Calculated properties

HfO8Si2Th (I-4m2) by r²SCAN (remark: doubtful) -> E_mix (ref. ThSiO4 and HfSiO4, both I41/amd) 67.54 meV atom⁻¹